Simulation summary

Q: What does r2SCAN give for a pair made of a Ge-on-Y substitution and a Si-on-Y substitution (Ge(Y)–Si(Y)) in cubic Y2O3 (space group Ia-3, no. 206) (-2 charge state, on the yttrium site with 6 oxygen neighbors between 2.25 and 2.33 Å) (remark: such values missed their lab check)?
A: The initial-state O 1s core-level binding-energy shift relative to the perfect crystal (single atom 3.6 Å from the defect center, lower value of the 2 inequivalent sites at that distance) is -0.92 eV, the O 1s BE(defective) − BE(pristine), initial state only, single atom, higher-valued of 2 kinds of site at 3.6 Å from the defect centre is -0.26 eV, the initial-state chemical shift of the O 1s binding energy with respect to the defect-free host, averaged over 2 atoms located 4.0 Å from the center of the defect is -0.94 eV, the O 1s E_B(defective) − E_B(pristine) in the initial-state picture for an atom 4.1 Å from the defect centre is -1.32 eV and the O 1s E_B(defective) − E_B(pristine) in the initial-state picture for an atom 5.1 Å from the defect centre is -1.23 eV.

Task: estimate the r2SCAN result for a pair made of an Al-on-Zr substitution and an Y-on-Hf substitution (Al(Zr)–Y(Hf)) in ordered Hf0.5Zr0.5O2 (space group Pc, no. 7) (polar orthorhombic, layer-by-layer Hf/Zr ordering on (001), defect charge -2) (remark: such values missed their lab check).
Answer: O 1s E_B(defective) − E_B(pristine) in the initial-state picture for an atom 1.0 Å from the defect centre -0.84 eV, O 1s E_B(defective) − E_B(pristine) in the initial-state picture for an atom 1.8 Å from the defect centre -0.40 eV, O 1s E_B(defective) − E_B(pristine) in the initial-state picture for an atom 2.4 Å from the defect centre -0.55 eV, O 1s E_B(defective) − E_B(pristine) in the initial-state picture for an atom 2.7 Å from the defect centre -0.47 eV, O 1s E_B(defective) − E_B(pristine) in the initial-state picture for an atom 2.8 Å from the defect centre -0.62 eV and initial-state O 1s core-level binding-energy shift relative to the perfect crystal (single atom 3.0 Å from the defect center, lower value of the 2 inequivalent sites at that distance) -0.50 eV

Task: estimate the r2SCAN result for a pair made of a C-on-O substitution and a Nb-on-Hf substitution (C(O)–Nb(Hf)) in monoclinic HfO2 (space group P21/c, no. 14) (-1 charge state, on the oxygen site with 4 hafnium neighbors between 2.14 and 2.25 Å) (remark: such values missed their lab check).
Answer: initial-state chemical shift of the O 1s binding energy with respect to the defect-free host, averaged over 2 atoms located 3.3 Å from the center of the defect -0.29 eV, O 1s E_B(defective) − E_B(pristine) in the initial-state picture for an atom 3.4 Å from the defect centre -0.22 eV, O 1s E_B(defective) − E_B(pristine) in the initial-state picture for an atom 3.5 Å from the defect centre -0.22 eV, O 1s E_B(defective) − E_B(pristine) in the initial-state picture for an atom 3.7 Å from the defect centre -0.25 eV, O 1s E_B(defective) − E_B(pristine) in the initial-state picture for an atom 4.7 Å from the defect centre -0.30 eV and O 1s E_B(defective) − E_B(pristine) in the initial-state picture for an atom 5.0 Å from the defect centre -0.29 eV

Q: What does r2SCAN give for a pair made of a La-on-Zr substitution and a Si-on-Zr substitution (La(Zr)–Si(Zr)) in monoclinic ZrO2 (q = -1) (remark: such values missed their lab check)?
A: The initial-state O 1s core-level binding-energy shift relative to the perfect crystal (single atom 3.1 Å from the defect center, lower value of the 2 inequivalent sites at that distance) is -0.59 eV, the O 1s BE(defective) − BE(pristine), initial state only, single atom, higher-valued of 2 kinds of site at 3.1 Å from the defect centre is -0.40 eV, the initial-state O 1s core-level binding-energy shift relative to the perfect crystal (single atom 3.6 Å from the defect center, lower value of the 2 inequivalent sites at that distance) is -0.27 eV, the O 1s BE(defective) − BE(pristine), initial state only, single atom, higher-valued of 2 kinds of site at 3.6 Å from the defect centre is 0.11 eV, the O 1s E_B(defective) − E_B(pristine) in the initial-state picture for an atom 3.8 Å from the defect centre is -0.99 eV and the O 1s E_B(defective) − E_B(pristine) in the initial-state picture for an atom 3.9 Å from the defect centre is -0.39 eV.

Task: estimate the r2SCAN result for Y on Ge's site next to Y on Ge's site in alpha-quartz GeO2 (space group P3121) (charge 0) (remark: such values missed their lab check).
Answer: O 1s BE(defective) − BE(pristine), initial state only, single atom, higher-valued of 2 kinds of site at 4.1 Å from the defect centre -1.60 eV and Ge 2p E_B(defective) − E_B(pristine) in the initial-state picture for an atom 4.9 Å from the defect centre 0.24 eV

Task: estimate the r2SCAN result for a pair made of a Zr-on-La substitution and a La vacancy (Zr(La)–V(La)) in A-La2O3 (q = -2) (remark: such values missed their lab check).
Answer: O 1s E_B(defective) − E_B(pristine) in the initial-state picture for an atom 1.4 Å from the defect centre -0.12 eV, O 1s E_B(defective) − E_B(pristine) in the initial-state picture for an atom 1.9 Å from the defect centre -0.23 eV, O 1s E_B(defective) − E_B(pristine) in the initial-state picture for an atom 3.0 Å from the defect centre 0.04 eV, initial-state O 1s core-level binding-energy shift relative to the perfect crystal (single atom 3.1 Å from the defect center, lower value of the 2 inequivalent sites at that distance) -0.48 eV, O 1s BE(defective) − BE(pristine), initial state only, single atom, higher-valued of 2 kinds of site at 3.1 Å from the defect centre 0.06 eV and O 1s E_B(defective) − E_B(pristine) in the initial-state picture for an atom 3.6 Å from the defect centre -0.45 eV

Q: What does r2SCAN give for B on Si's site next to interstitial Cu in alpha-quartz SiO2 (space group P3221) (charge 0) (remark: such values missed their lab check)?
A: The initial-state O 1s core-level binding-energy shift relative to the perfect crystal (single atom 1.2 Å from the defect center, lower value of the 2 inequivalent sites at that distance) is -0.21 eV, the O 1s BE(defective) − BE(pristine), initial state only, single atom, higher-valued of 2 kinds of site at 1.2 Å from the defect centre is -0.14 eV, the O 1s E_B(defective) − E_B(pristine) in the initial-state picture for an atom 2.3 Å from the defect centre is -0.89 eV, the O 1s E_B(defective) − E_B(pristine) in the initial-state picture for an atom 2.5 Å from the defect centre is -0.90 eV, the Si 2p E_B(defective) − E_B(pristine) in the initial-state picture for an atom 2.7 Å from the defect centre is -0.04 eV and the Si 2p E_B(defective) − E_B(pristine) in the initial-state picture for an atom 2.8 Å from the defect centre is -0.08 eV.

Task: estimate the r2SCAN result for Al on Sc's site next to Zr on Sc's site in cubic Sc2O3 (space group Ia-3) (charge +1, on the Sc site with 6 O at 2.12 Å and the Sc site with 6 O at 2.08 to 2.16 Å) (remark: such values missed their lab check).
Answer: O 1s E_B(defective) − E_B(pristine) in the initial-state picture for an atom 0.8 Å from the defect centre 0.45 eV, O 1s E_B(defective) − E_B(pristine) in the initial-state picture for an atom 2.4 Å from the defect centre 0.07 eV, initial-state chemical shift of the O 1s binding energy with respect to the defect-free host, averaged over 2 atoms located 2.5 Å from the center of the defect 0.57 eV, O 1s E_B(defective) − E_B(pristine) in the initial-state picture for an atom 2.6 Å from the defect centre 0.05 eV, O 1s E_B(defective) − E_B(pristine) in the initial-state picture for an atom 2.8 Å from the defect centre 0.09 eV and O 1s E_B(defective) − E_B(pristine) in the initial-state picture for an atom 2.9 Å from the defect centre 0.52 eV

Q: What does r2SCAN give for a pair made of a B-on-Be substitution and a H interstitial defect (B(Be)–H(i)) in wurtzite BeO (space group P63mc, no. 186) (q = -2) (remark: such values missed their lab check)?
A: The O 1s E_B(defective) − E_B(pristine) in the initial-state picture for an atom 4.2 Å from the defect centre is -2.61 eV.

Q: What does r2SCAN give for a pair made of an Ag-on-Zn substitution and a Mg-on-Zn substitution (Ag(Zn)–Mg(Zn)) in wurtzite ZnO (space group P63mc, no. 186) (q = -1) (remark: such values missed their lab check)?
A: The O 1s E_B(defective) − E_B(pristine) in the initial-state picture for an atom 4.6 Å from the defect centre is -0.24 eV.

Q: What does r2SCAN give for a Pb-on-Ga substitution (Pb(Ga)) in beta-Ga2O3 (space group C2/m, no. 12) (-1 charge state, on the gallium site with 6 oxygen neighbors between 1.94 and 2.07 Å) (remark: such values missed their lab check)?
A: The initial-state O 1s core-level binding-energy shift relative to the perfect crystal (single atom 2.3 Å from the defect center, lower value of the 2 inequivalent sites at that distance) is -1.13 eV, the O 1s BE(defective) − BE(pristine), initial state only, single atom, higher-valued of 2 kinds of site at 2.3 Å from the defect centre is -1.00 eV, the initial-state O 1s core-level binding-energy shift relative to the perfect crystal (single atom 2.4 Å from the defect center, lower value of the 2 inequivalent sites at that distance) is -0.99 eV, the O 1s BE(defective) − BE(pristine), initial state only, single atom, higher-valued of 2 kinds of site at 2.4 Å from the defect centre is -0.74 eV, the initial-state chemical shift of the O 1s binding energy with respect to the defect-free host, averaged over 2 atoms located 2.5 Å from the center of the defect is -0.68 eV and the O 1s E_B(defective) − E_B(pristine) in the initial-state picture for an atom 3.0 Å from the defect centre is 0.12 eV.

Q: What does r2SCAN give for a pair made of a La-on-Hf substitution and a Ti-on-Hf substitution (La(Hf)–Ti(Hf)) in hafnon (HfSiO4) (q = -1) (remark: such values missed their lab check)?
A: The O 1s E_B(defective) − E_B(pristine) in the initial-state picture for an atom 3.4 Å from the defect centre is -0.91 eV, the initial-state chemical shift of the O 1s binding energy with respect to the defect-free host, averaged over 2 atoms located 3.6 Å from the center of the defect is -0.55 eV, the O 1s E_B(defective) − E_B(pristine) in the initial-state picture for an atom 3.8 Å from the defect centre is -0.12 eV and the O 1s E_B(defective) − E_B(pristine) in the initial-state picture for an atom 4.1 Å from the defect centre is -0.75 eV.

Q: What does r2SCAN give for a pair made of a F-on-O substitution and a Na-on-Mg substitution (F(O)–Na(Mg)) in B1 MgO (q = 0) (remark: such values missed their lab check)?
A: The initial-state chemical shift of the O 1s binding energy with respect to the defect-free host, averaged over 4 atoms located 2.5 Å from the center of the defect is -0.40 eV, the O 1s E_B(defective) − E_B(pristine) in the initial-state picture for an atom 3.3 Å from the defect centre is -0.52 eV and the initial-state chemical shift of the O 1s binding energy with respect to the defect-free host, averaged over 4 atoms located 3.7 Å from the center of the defect is 0.15 eV.

Q: What does r2SCAN give for a pair made of a K-on-Sn substitution and an O vacancy (K(Sn)–V(O)) in alpha-SnO (space group P4/nmm, no. 129) (q = +1) (remark: such values missed their lab check)?
A: The O 1s E_B(defective) − E_B(pristine) in the initial-state picture for an atom 4.8 Å from the defect centre is 0.42 eV and the O 1s E_B(defective) − E_B(pristine) in the initial-state picture for an atom 5.9 Å from the defect centre is 0.27 eV.

Q: What does r2SCAN give for a pair made of a Mg-on-Ti substitution and a H interstitial defect (Mg(Ti)–H(i)) in antiferrodistortive SrTiO3 (q = -1) (remark: such values missed their lab check)?
A: The initial-state chemical shift of the O 1s binding energy with respect to the defect-free host, averaged over 2 atoms located 3.7 Å from the center of the defect is 0.02 eV.

Task: estimate the r2SCAN result for a pair made of an Y-on-Al substitution and an O vacancy (Y(Al)–V(O)) in α-Al2O3 (q = +2) (remark: such values missed their lab check).
Answer: O 1s E_B(defective) − E_B(pristine) in the initial-state picture for an atom 1.6 Å from the defect centre 0.78 eV, O 1s E_B(defective) − E_B(pristine) in the initial-state picture for an atom 2.0 Å from the defect centre 1.04 eV, O 1s E_B(defective) − E_B(pristine) in the initial-state picture for an atom 2.2 Å from the defect centre 0.35 eV, O 1s E_B(defective) − E_B(pristine) in the initial-state picture for an atom 2.5 Å from the defect centre 0.55 eV, O 1s E_B(defective) − E_B(pristine) in the initial-state picture for an atom 2.6 Å from the defect centre -0.10 eV and O 1s E_B(defective) − E_B(pristine) in the initial-state picture for an atom 2.8 Å from the defect centre 0.82 eV

Q: What does r2SCAN give for a pair made of a Sr-on-La substitution and an O vacancy (Sr(La)–V(O)) in rhombohedral perovskite LaAlO3 (q = +1) (remark: such values missed their lab check)?
A: The initial-state chemical shift of the O 1s binding energy with respect to the defect-free host, averaged over 2 atoms located 2.3 Å from the center of the defect is 0.31 eV, the initial-state chemical shift of the O 1s binding energy with respect to the defect-free host, averaged over 2 atoms located 2.4 Å from the center of the defect is 0.33 eV, the O 1s E_B(defective) − E_B(pristine) in the initial-state picture for an atom 2.9 Å from the defect centre is -0.02 eV, the O 1s BE(defective) − BE(pristine), initial state only, 2-atom mean for the lower-valued of 2 kinds of site at 3.4 Å from the defect centre is -0.06 eV, the initial-state O 1s core-level binding energy shift relative to the pristine crystal, averaged over 2 atoms at 3.4 Å from the defect center (higher value of 2 inequivalent site types at that distance) is 0.36 eV and the O 1s BE(defective) − BE(pristine), initial state only, 2-atom mean for the lower-valued of 2 kinds of site at 3.5 Å from the defect centre is -0.03 eV.

Task: estimate the r2SCAN result for Ga on Ti's site next to interstitial H in rutile TiO2 (space group P42/mnm) (charge 0) (remark: such values missed their lab check).
Answer: initial-state O 1s core-level binding-energy shift relative to the perfect crystal (single atom 3.0 Å from the defect center, lower value of the 2 inequivalent sites at that distance) -0.09 eV, O 1s BE(defective) − BE(pristine), initial state only, single atom, higher-valued of 2 kinds of site at 3.0 Å from the defect centre 0.01 eV, O 1s E_B(defective) − E_B(pristine) in the initial-state picture for an atom 3.5 Å from the defect centre -0.05 eV, O 1s E_B(defective) − E_B(pristine) in the initial-state picture for an atom 4.3 Å from the defect centre 0.18 eV and O 1s E_B(defective) − E_B(pristine) in the initial-state picture for an atom 4.7 Å from the defect centre 0.12 eV

Q: What does r2SCAN give for a pair made of a Mg-on-In substitution and a Ti-on-In substitution (Mg(In)–Ti(In)) in bixbyite In2O3 (space group Ia-3, no. 206) (Q = 0 e, one In site with CN = 6, d(In–O) = 2.18 Å, the other with CN = 6, d(In–O) = 2.13–2.23 Å) (remark: such values missed their lab check)?
A: The O 1s E_B(defective) − E_B(pristine) in the initial-state picture for an atom 1.3 Å from the defect centre is -0.29 eV, the O 1s E_B(defective) − E_B(pristine) in the initial-state picture for an atom 1.4 Å from the defect centre is 0.01 eV, the O 1s E_B(defective) − E_B(pristine) in the initial-state picture for an atom 2.5 Å from the defect centre is -0.39 eV, the O 1s E_B(defective) − E_B(pristine) in the initial-state picture for an atom 2.7 Å from the defect centre is 0.19 eV, the initial-state O 1s core-level binding-energy shift relative to the perfect crystal (single atom 2.8 Å from the defect center, lower value of the 2 inequivalent sites at that distance) is -0.43 eV and the O 1s BE(defective) − BE(pristine), initial state only, single atom, higher-valued of 2 kinds of site at 2.8 Å from the defect centre is -0.02 eV.